{"formula": "ordered W0.75Mo0.25STe", "sg": "Pm", "xc": "r2SCAN+D3(BJ)", "cell parameter a [Å]": 5.907, "lattice constant b [Å]": 3.338, "length of lattice vector c [Å]": 13.55}
{"formula": "TiTaC", "sg": "Imma", "case": "scandium at the tantalum position (Sc_{Ta}), 6.25% Sc", "xc": "PBEsol", "cell parameter a [Å]": 6.094, "lattice constant b [Å]": 6.135, "length of lattice vector c [Å]": 8.519, "⟨d_NN⟩ (dopant site, 3-fold coordination) [Å]": 2.216, "lattice volume change on a per-atom basis [%]": 0.667}
{"formula": "InGaAlBSb4", "sg": "Cm", "xc": "r2SCAN", "cell parameter a [Å]": 15.96, "lattice constant b [Å]": 4.240, "length of lattice vector c [Å]": 7.370}
{"formula": "CuAl2-type AgIn2", "xc": "PBE", "cell parameter a [Å]": 7.011, "length of lattice vector c [Å]": 5.698, "mass density [g cm⁻³]": 8.004, "mean NN distance [Å]": 2.957, "average distance from Ag to its 10 nearest neighbors [Å]": 2.978, "measured": "a = 6.883, c = 5.615 Å (CuAl2 type)"}
{"formula": "SrAuSi3", "sg": "I4mm", "case": "palladium at the gold position (Pd_{Au}), 1 in 5", "xc": "r2SCAN", "cell parameter a [Å]": 4.399, "length of lattice vector c [Å]": 9.954, "⟨d_NN⟩ (dopant site, 5-fold coordination) [Å]": 2.440, "lattice volume change on a per-atom basis [%]": -0.905}
{"formula": "L12 Pd3Fe", "xc": "PBE", "cell parameter a [Å]": 3.888, "mass density [g cm⁻³]": 10.60, "mean NN distance [Å]": 2.749, "minimum distance between any two atoms [Å]": 2.749, "measured": "a = 3.851 Å (cP4, L1_2 type)"}
{"formula": "D011 nickel trialuminide", "xc": "PBE", "cell parameter a [Å]": 6.595, "lattice constant b [Å]": 7.410, "length of lattice vector c [Å]": 4.822, "measured": "a = 6.61 Å (ε, oP16, on the paper's own axes)"}
{"formula": "magnesium chromite", "sg": "I41/amd", "case": "chlorine at the oxygen position (Cl_{O}), 1 in 16", "xc": "r2SCAN", "cell parameter a [Å]": 5.999, "length of lattice vector c [Å]": 8.368, "⟨d_NN⟩ (dopant site, 4-fold coordination) [Å]": 2.367, "lattice volume change on a per-atom basis [%]": 4.111}
{"formula": "ordered GaP0.2As0.8", "sg": "Cm", "case": "mercury at the gallium position (Hg_{Ga}) (site 3 of 5), 1 in 15", "xc": "r2SCAN", "cell parameter a [Å]": 13.26, "lattice constant b [Å]": 3.979, "length of lattice vector c [Å]": 9.781, "⟨d_NN⟩ (dopant site, 4-fold coordination) [Å]": 2.585, "lattice volume change on a per-atom basis [%]": 1.315}
{"formula": "nevskite (bismuth monoselenide)", "sg": "P-3m1", "case": "antimony at the bismuth position (Sb_{Bi}) (site 2 of 3), 4.17% Sb", "xc": "PBE+D3(BJ)", "cell parameter a [Å]": 4.212, "length of lattice vector c [Å]": 22.53, "⟨d_NN⟩ (dopant site, 6-fold coordination) [Å]": 2.923, "lattice volume change on a per-atom basis [%]": -0.417}
{"formula": "TiCrC2", "sg": "R-3m", "xc": "PBE", "remark": "doubtful", "cell parameter a [Å]": 2.958, "length of lattice vector c [Å]": 14.56}
{"formula": "In2Ga2AsP3", "sg": "R3m", "xc": "PBE", "cell parameter a [Å]": 4.088, "length of lattice vector c [Å]": 40.31}